| compound | space group | system | theory | remark | result |
|---|---|---|---|---|---|
| EtOH adsorbed on Si(111), with one F on each top Si atom | - | coverage 0.87 per nm², intact | r²SCAN+rVV10 | an idealized termination; some Bader basins are ill defined | net Bader charge on the adsorbate 0.04 e |
| Sn solute at the (112̄3)[11̄00] symmetrical tilt grain boundary in hcp Ru | - | one solute atom per 0.83 nm² | r2SCAN meta-GGA | this method missed its lab check | segregation energy from a substitutional site in bulk Ru (negative if bound) (most stable site) -1.34 eV |
| dissociation of adsorbed Rh(CH₂CHCH₂)(CO)₂ into adsorbed Rh(CH₂CHCH)(CO)₂ and H on Rh(111) | - | - | harmonic transition-state theory on RPBE//rev-vdW-DF2 | a ligand is bound by another atom than usual | log10 of the backward rate constant in s⁻¹ (300 °C, per site at unit coverages) 4.8 |
| vacuum-separated HfO₂ (001) slab containing 6 cation planes and constructed from the tetragonal structure (space group P42/nmc) | - | indexed on a 3.6 × 3.6 × 5.2 Å cell, with 2 NH3 taken up on each face per 25 Å² cell | one-shot HSE06 on r²SCAN+rVV10 orbitals and geometries | not checked against measurements; the bare film is only metastable; it may have no barrier to the lower form; only metastable | energy change from the bare film (per NH3 taken up, negative if favorable) -0.530 eV |
| reaction of the F⁻ ion with SiH(SiH₃)F-H (a cluster model of Si) in water that breaks the Si-H bond | - | 3 further explicit waters, etchant at 1 mol/L, associative path | DLPNO-CCSD(T)/CBS//B3LYP-D4 plus ωB97M-V/SMD solvation | this method missed its lab check | Gibbs energy barrier at 25 °C (largest rise from the reactants or any minimum reached first) 98.9 kJ/mol; log10 of the Eyring rate per bond in s⁻¹ (25 °C, 1 mol/L of etchant) -4.5 |
| ZrSiO4 | I41/amd | La on Zr's site next to N on O's site, charge +1, spin 1/2, about C1 symmetry, nucleus: Zr with 8 O at 2.08 to 2.33 Å, 4.25 Å from the atom with the most spin | DD-PBE0 on HSE06 geometries | a lower, rearranged state exists; the isotropic part is numerically unsure by about 3 MHz; the isotropic part lacks core polarization | isotropic ⁹¹Zr hyperfine coupling a -11.2 MHz |
| unsupported (111) nanosheet comprising 6 cationic layers of m-HfO₂ (P21/c) | - | bare, doped with 2 Y for Hf and 1 O vacancy per 49 Å² cell, dopants in the second cation layer | r²SCAN+rVV10 | this method missed its lab check | segregation energy from the film's middle (negative if favorable) -0.587 eV per Y |
| Sn at the coherent twin boundary of a Σ3 (111)[11̄0] symmetric tilt bicrystal of fcc Ir | - | substituting for Ir, 1.3 solute atoms per nm² | r2SCAN meta-GGA | - | shortest Sn-Ir distance 2.76 Å; Bader charge of the Sn solute 1.18 e; expansion normal to the boundary, relative to the clean one 0.03 Å |
| amorphous In-Ga-Zn-O (In:Ga:Zn = 4:1:1) | - | O atom (bonded to 1 In and 2 Zn; 3.16 Å from the defect) at an O vacancy holding one H (charge +1; as H on metal; the missing O was bonded to 2 In, 1 Ga and 1 Zn; nearest metals Ga at 1.9 Å, In at 2.3 Å, Zn at 2.5 Å, In at 2.7 Å and In at 3.9 Å) | r2SCAN meta-GGA | such values missed their lab check; a learned potential made the glass | quadrupole coupling C_Q of ¹⁷O 4.67 MHz; field-gradient asymmetry η 0.46 |
| amorphous In-Ga-Zn-O (In:Ga:Zn = 1:1:4) | - | Zn atom (bonded to 5 O at 1.90 to 2.43 Å), defect-free, quenched sample 5 | r2SCAN meta-GGA | such values missed their lab check; a learned potential made the glass | quadrupole coupling C_Q of ⁶⁷Zn 28.4 MHz; field-gradient asymmetry η 0.80 |
| Hf₀.₅Zr₀.₅O₂ (Pca2₁) | - | (011) film at -2% biaxial strain, one quasi-random Hf16Zr16O64 cell, uniform polarization reversal through the tetragonal structure | r2SCAN meta-GGA | not checked against measurements | spontaneous polarization (half the charge switched along c) 56.4 μC/cm² |
| Ta₂C | #164 | In solute, rich limits set by the pure elements or spontaneous vacancies, ignoring other compounds | PBEsol on r²SCAN geometries | not checked against measurements | equilibrium activation energy of diffusion as an interstitial, from its most stable site (Ta-rich) 8.33 eV; equilibrium activation energy of diffusion as an interstitial, from its most stable site (C-rich) 9.33 eV |
| reaction Cu(acac)2* → Cu(acac)* + acac* on Al/Cu-terminated η2-CuAl(001) (axes b < c < a) | - | acac: acetylacetonate | harmonic transition-state theory on optB88-vdW//rev-vdW-DF2 | the same calculation in rev-vdW-DF2 missed its lab check on barriers; it probably has a faster way to split | log10 of the forward rate constant in s⁻¹ (200 °C) 9.8; log10 of the forward rate constant in s⁻¹ (300 °C) 10.3; log10 of the forward rate constant in s⁻¹ (400 °C) 10.7; log10 of the backward rate constant in s⁻¹ (300 °C, per site at unit coverages) 1.7; log10 of the reaction probability per collision from the gas (300 °C) 0.0 |
| CH4 adsorbed on Al/Sc-terminated Al3Sc(111) precovered with 8.6 CH3 per nm² | - | 1.16 nm² cell | r²SCAN+rVV10//rev-vdW-DF2 | the same calculation in rev-vdW-DF2 missed its lab check on clean surfaces | adsorption energy (negative if bound) -0.18 eV; change in adsorption energy from the clean surface (positive if weaker) 0.03 eV |
| SiH₄(ad) → SiH₃(ad) + H(ad) on Ni/Si-terminated NiSi(111) precovered with PF₃ at 2.6 × 10¹⁴ cm⁻² | - | 1.16 nm² cell | RPBE//rev-vdW-DF2 | the clean surface's value is doubtful | energy of the transition state less that on the clean surface, both relative to the gas 0.24 eV |
| Pbcn-HfO₂ containing 6.25 at.% Y (cation basis) and 3.12 at.% H (anion basis) | - | stress-free, one quasi-random Hf30Y2O62H2 cell | r²SCAN+rVV10 | - | effective coordination number of Y 5.9; mean bond length of Y 2.230 Å; effective coordination number of Hf 5.8; mean bond length of Hf 2.078 Å; effective coordination number of O 2.9; mean bond length of O 2.083 Å |